Simulation summary

- Ca2TeCl2 [P-3m1, No. 164]: LDA (VWN) calculated smallest direct gap 3.016 eV
- C8H6Br4 [P-1, No. 2]: r2SCAN+D3(BJ) calculated smallest direct gap 3.313 eV
- In3Ga3NP4As [P1, No. 1], +1.5% biaxial strain parallel to (010), zero out-of-plane strain: r2SCAN+D4 calculated smallest direct gap 0.530 eV
- CsSnSbBr6 [P312, No. 149]: vdW-DF3-opt1 calculated smallest direct gap 2.498 eV
- Rb3RhH6 [Fm-3m], at 1.5 GPa: TPSS calculated smallest direct gap 3.353 eV
- Rb2Sb2TeSe3 [P1, No. 1]: M06 calculated smallest direct gap 2.544 eV
- MgHg3Se4 [Pc, No. 7]: HSE12s calculated smallest direct gap 0.714 eV
- ScOCl [Pmmn, No. 59]: rev-vdW-DF2 calculated smallest direct gap 4.166 eV
- ZrSe3 [Cmcm], -3% biaxial strain in the (010) plane, other dimensions held: HSE06+D3(BJ) (remark: doubtful) calculated smallest direct gap 0.898 eV
- LiH3NBr [P21, No. 4]: OFR2 calculated smallest direct gap 4.745 eV
- MgHg2STe2 [Cm, No. 8]: HSE calculated smallest direct gap 0.847 eV, hole mass (harmonic mean over directions) 0.195 m_e
- K2I3Br [C2/m]: r²SCAN calculated smallest direct gap 2.135 eV
- CdHgZn2S4 [Pm, No. 6], in the unit cell of CdHgZn2Se4: CAM-B3LYP calculated smallest direct gap 4.185 eV
- Al4GaNP4 [Imm2], -1% uniaxial strain along [001]: HSE06@PBE calculated smallest direct gap 1.446 eV
- PbH2S2 [P-3m1]: TASK calculated smallest direct gap 3.879 eV
- KO2Cl [Cmcm]: vdW-DF2 calculated smallest direct gap 2.644 eV